With DFT-PBE, we obtain for BaIn4Si3 (P4/mmm) an E_f of 0.02 eV per atom. With DFT (LDA), we obtain for Sb2Sr2CaCu2O8 (I4/mmm) (remark: doubtful: it includes the strain energy of another functional's geometry) an E_f of -2.07 eV per atom. Calculations on KLaZr2O6 (Pmm2) with DFT-r2SCAN yield an E_f of -3.54 eV per atom. With DFT-PBE, we obtain for WC-type niobium nitride an E_f of -1.24 eV per atom. In the lab, NbN (ε, hexagonal, P63/mmc) shows a formation enthalpy of -236.6 kJ/mol.